Computed values

a free-standing (211) film of 5 cation layers cut from antipolar orthorhombic (Pbca) Hf0.5Zr0.5O2 (indexed on a 10.0 × 5.2 × 5.1 Å cell, Hf and Zr in alternate planes, with 3 HF taken up on each face per 90 Å² cell) was studied in one-shot HSE06 on r2SCAN+rVV10 orbitals and geometries (remark: not checked against measurements), where its surface energy (mean of both faces, relative to the crystal and free HF at 0 K) equals 0.21 J m⁻², its total energy referenced to the bulk monoclinic (P21/c) crystal and isolated HF molecules at T = 0 K equals 115.1 meV per cation, its parent-crystal ΔE vs. bulk monoclinic (P21/c) equals 54.8 meV per cation and its binding energy per adsorbed HF relative to the pristine film (negative for favorable binding) equals -1.836 eV.
a free-standing (100) film of 6 cation layers cut from cubic (fluorite, Fm-3m) CeO2 (with 1 HCl taken up on each face per 29 Å² cell) was studied in PBEsol on r2SCAN+rVV10 geometries (remark: not checked against measurements), where its surface energy (mean of both faces, relative to the crystal and free HCl at 0 K) equals 0.55 J m⁻², its film energy relative to the bulk cubic (fluorite, Fm-3m) phase and free HCl molecules at 0 K equals 169.5 meV per cation and its binding energy per adsorbed HCl relative to the pristine film (negative for favorable binding) equals -1.995 eV.
a free-standing (100) film of 6 cation layers cut from antipolar orthorhombic (Pbca) ZrO2 (indexed on a 10.1 × 5.3 × 5.1 Å cell, at -1.5% biaxial strain, bare) was studied in one-shot HSE06 on r2SCAN+rVV10 orbitals and geometries (remark: not checked against measurements; it may have no barrier to the lower form; only metastable), where its surface energy (mean of both faces, relative to the equally strained crystal) equals 1.84 J m⁻² and its energy relative to the unstrained bulk monoclinic (P21/c) phase equals 566.3 meV per cation.
Within LDA on r2SCAN+rVV10 geometries, a T-phase (P42/nmc) HfO2 (112) film with 10 layers of metal ions and vacuum on both sides (indexed on a 3.6 × 3.6 × 5.2 Å cell, bare) (remark: not checked against measurements; it may have no barrier to the lower form; only metastable) is found to have a surface energy (mean of both faces) of 1.90 J m⁻² and an energy with respect to the bulk monoclinic (P21/c) phase of 545.4 meV per cation.
Within r2SCAN+rVV10, the 6-cation-layer rutile (P42/mnm) TiO2(100) slab in vacuum (2×2 cell, with 1 × (3 O replaced by 2 N) on each face per 54 Å² cell) (remark: not checked against measurements) is found to have a surface energy (mean of both faces, relative to the crystal and free NH3 and H2O at 0 K) of 2.65 J m⁻², a formation energy from the clean slab per 2 N substituted for 3 O (NH3 consumed, H2O released, negative if exothermic) of 5.010 eV, a size of the vacuum-level shift from one face to the other of 0.05 eV and an ionization potential change ΔI compared with the bare slab (bulk valence band top to vacuum level, both faces averaged) of -0.31 eV.